Simulation summary

wurtzite AlN in P63mc, interstitial N next to interstitial N, charge -1, spin 1/2, about C1 symmetry, nucleus: Al with 5 N at 1.90 to 2.00 Å, 1.91 Å from the atom with the most spin; DD-PBE0 on HSE06 geometries (remark: the isotropic part lacks core polarization); a_iso(²⁷Al) 10.1 MHz; ²⁷Al anisotropic hyperfine constant b (A∥ = a + 2b) 3.90 MHz